Calculated properties

1. monoclinic TaWS₃Se [#8], two-dimensional structure, 2-layer slab: HSEsol (remark: doubtful) work function 6.13 eV
2. monoclinic InAl₂As₃ [#9], lead at the indium position (PbIn), sublattice concentration 1/8: PET-OMat-S (machine-learned potential) substitution energy 1.09 eV